With r²SCAN+rVV10, we obtain for Ta5Mo (space group C2/m) an electronic DOS in a window of about ±0.2 eV centered on the Fermi energy of 0.982 states/eV per atom.
Calculations on ZrRh$_2$ (space group P6$_3$/mmc) (using the NbRh$_2$ cell parameters) with LDA yield an electronic DOS in a window of about ±0.2 eV centered on the Fermi energy of 0.478 states/eV per atom.
Calculations on Bi2Te3-type In$_2$Te$_3$ (space group R-3m) (ε = +2.4% along [0001], all other strain components zero) with HSE06+D3(BJ) yield an electronic DOS in a window of about ±0.2 eV centered on the Fermi energy of 0.167 states/eV per atom, a ΔE vs. the undeformed cell of 2.979 meV per atom and a uniaxial tensile stress (negative in compression) of 1.256 GPa.
With LAK, we obtain for ZrAuAl (space group P6$_3$/mmc) (uniaxial strain ∥ [11-20]: +3%) an electronic DOS in a window of about ±0.2 eV centered on the Fermi energy of 0.812 states/eV per atom.
Calculations on AuSn2In (space group P4/mmm) with LDA yield an electronic DOS in a window of about ±0.2 eV centered on the Fermi energy of 0.400 states/eV per atom.
With PBEsol, we obtain for TiAu$_5$ (space group Cmmm) (pressure: 20 GPa) an electronic DOS in a window of about ±0.2 eV centered on the Fermi energy of 0.711 states/eV per atom, a spin polarization around the Fermi energy of 23.07 % and a highest spin moment of any atom of 0.406 μB.
With LAK, we obtain for VNb$_2$CN$_2$ (space group Amm2) an electronic DOS in a window of about ±0.2 eV centered on the Fermi energy of 0.497 states/eV per atom.
Calculations on BaCrF$_6$ (space group R-3) with MS-B86bl yield an electronic DOS in a window of about ±0.2 eV centered on the Fermi energy of 1.004 states/eV per atom, a spin polarization around the Fermi energy of 100 % and a highest spin moment of any atom of 1.961 μB.
With PBEsol, we obtain for AlIn2Te2S2 (space group Cm) an electronic DOS in a window of about ±0.2 eV centered on the Fermi energy of 0.299 states/eV per atom.
With HSE06, we obtain for SrGaN (space group P4/nmm) (uniaxial strain ∥ [100]: -2%) an electronic DOS in a window of about ±0.2 eV centered on the Fermi energy of 0.149 states/eV per atom, a ΔE vs. the undeformed cell of 2.568 meV per atom and a uniaxial tensile stress (negative in compression) of -2.228 GPa.
With MS-B86bl, we obtain for SrAu2Al3 (space group P6/mmm) an electronic DOS in a window of about ±0.2 eV centered on the Fermi energy of 0.343 states/eV per atom.
Calculations on LaSc$_3$ (space group P-6m2) with PBEsol yield an electronic DOS in a window of about ±0.2 eV centered on the Fermi energy of 1.738 states/eV per atom, a Fermi-surface average of v$_F$ of 1.942 10⁵ m/s, a G$_{VRH}$ of 22.53 GPa, a Hill-averaged Young's modulus of 58.27 GPa, a C$_{11}$ of 77.99 GPa and a C$_{12}$ of 35.21 GPa.
Calculations on Mn2InAl (space group P4/mmm) with PBEsol+SOC yield an electronic DOS in a window of about ±0.2 eV centered on the Fermi energy of 0.430 states/eV per atom, a highest spin moment of any atom of 2.435 μB and a magnitude of the largest atomic orbital magnetic moment of 0.023 μB.
As measured, unstrained Mn3Si (DO3, Fm-3m) has an ordered moment of 1.7 μB (for Mn, B site, neutron diffraction). With r²SCAN+rVV10, we obtain for Mn$_3$Si (space group Pm-3m) (using the Mn$_3$Ge cell parameters) an electronic DOS in a window of about ±0.2 eV centered on the Fermi energy of 0.651 states/eV per atom, a Fermi-surface average of v$_F$ of 2.559 10⁵ m/s, a spin polarization around the Fermi energy of -44.47 % and a highest spin moment of any atom of 3.205 μB.
With LDA, we obtain for MgY$_3$C (space group Pm-3m) (uniaxial strain ∥ [110]: +2%) an electronic DOS in a window of about ±0.2 eV centered on the Fermi energy of 1.387 states/eV per atom.
Calculations on PbSiGe$_2$ (space group C2/m) (uniaxial strain ∥ [010]: +2%) with r2SCAN yield an electronic DOS in a window of about ±0.2 eV centered on the Fermi energy of 0.048 states/eV per atom, a ΔE vs. the undeformed cell of 2.852 meV per atom and a uniaxial tensile stress (negative in compression) of 1.723 GPa.